Q: What does rev-vdW-DF2 give for In_4/ML-MoSe2 (ML = monolayer) (lowest form found, unreacted with the surface) (remark: the same calculation in r2SCAN+rVV10 missed its lab check)?
A: The binding energy per atom relative to isolated adatoms (positive = bound) is 0.52 eV, the single-atom removal energy, referenced to an isolated adatom on the surface is 1.14 eV, the E_bind per atom, free-atom reference (positive = stable) is 1.69 eV and the splitting energy into 2-atom + 2-atom adsorbed clusters is 1.46 eV.